{"formula": "Li2GeO3", "sg": "C2/c", "case": "compare: mixture", "expt.": "Li2GeO3 (phase not stated): optical gap = 6.0 eV (approximate value, photoluminescence)", "xc": "PBEsol", "DFT energy gap at the PBEsol level [eV]": 4.44}
{"formula": "BaSc4Ru2Sn", "sg": "Cmcm", "case": "compare: mixture", "xc": "PBEsol", "DFT energy gap at the PBEsol level [eV]": 0.00}
{"formula": "Mo20FeSi42", "sg": "P2", "case": "compare: mixture", "xc": "PBEsol", "DFT energy gap at the PBEsol level [eV]": 0.00}
{"formula": "Pa2Ni9P", "sg": "Immm", "case": "compare: mixture", "xc": "PBEsol", "DFT energy gap at the PBEsol level [eV]": 0.00}